Li₂MgTiO₄ [I4̄m2]
functional: DFT (r2SCAN)
E(VB) − E(VB−1): 0.14 eV

RbNaMg₂As₂ [P4mm]
functional: r²SCAN+rVV10
E(VB) − E(VB−1): 0.00 eV

Na4Ge2Te5 [P-1]
functional: r²SCAN+rVV10
E(VB) − E(VB−1): 0.10 eV

Rb₃Ca₂Cl₇ [I4/mmm]
functional: r²SCAN+rVV10
E(VB) − E(VB−1): 0.00 eV

Ho₃Tm₅N₈ [R3̄m]
functional: DFT (r2SCAN)
E(VB) − E(VB−1): 0.00 eV

Swarts reagent [R3̄]
functional: r²SCAN+rVV10
E(VB) − E(VB−1): 1.67 eV

CsCdAs [P4/nmm]
functional: r²SCAN+rVV10
E(VB) − E(VB−1): 0.00 eV

Cs₈Sb₂Se [Immm]
functional: r²SCAN+rVV10
E(VB) − E(VB−1): 0.03 eV

Cu2(SO4)3 [C2/c]
functional: DFT (r2SCAN)
E(VB) − E(VB−1): 0.00 eV

KAgGeF₆ [P312]
functional: DFT (r2SCAN)
E(VB) − E(VB−1): 0.00 eV

Mg2ZnO3 [P-3m1]
functional: DFT (r2SCAN)
E(VB) − E(VB−1): 0.00 eV

RbZnPS₄ [P2₁/m]
functional: r²SCAN+rVV10
E(VB) − E(VB−1): 0.35 eV

C₁₄H₁₁Cl₃N₄O₂ [P1̄]
functional: r²SCAN+rVV10
E(VB) − E(VB−1): 0.00 eV

CaAlCl₅ [C2/c]
functional: r²SCAN+rVV10
E(VB) − E(VB−1): 0.00 eV

Li₄ICl₃ [Pmn2₁]
functional: DFT (r2SCAN)
E(VB) − E(VB−1): 0.00 eV

Ag₂TiTe₃ [C2/m]
functional: r²SCAN+rVV10
E(VB) − E(VB−1): 0.36 eV

Dy3Ga5O12 [Ia-3d]
functional: DFT (r2SCAN)
E(VB) − E(VB−1): 0.00 eV

TlAgO(SeO₄) [C2/c]
functional: DFT (r2SCAN)
E(VB) − E(VB−1): 0.00 eV

NH₄PO₃ [P2₁2₁2₁]
functional: r²SCAN+rVV10
E(VB) − E(VB−1): 0.00 eV

La2Pd2O7 [Fd-3m]
functional: DFT (r2SCAN)
E(VB) − E(VB−1): 0.00 eV

BaAcTcN₄ [P2₁/m]
functional: DFT (r2SCAN)
E(VB) − E(VB−1): 0.00 eV

YCuSnS3 [P21/m]
functional: DFT (r2SCAN)
E(VB) − E(VB−1): 0.07 eV

BaSrYNbO6 [P-1]
functional: DFT (r2SCAN)
E(VB) − E(VB−1): 0.00 eV

BaBS₃ [P1]
functional: r²SCAN+rVV10
E(VB) − E(VB−1): 0.22 eV